First-principles data

crystal; case; method; remark; energy of the saddle point relative to the starting site (without zero-point energy) [eV]
O diffusion into the Ru(10-10) surface; 1.4 O atoms/nm², from the lowest-energy site within 2.15 Å below the surface to the lowest-energy site at a depth of 2.15–4.3 Å; RPBE on rescaled rev-vdW-DF2 geometries; "not checked against measurements; not the effective barrier, as the route passes a lower minimum that would trap the atom"; 1.73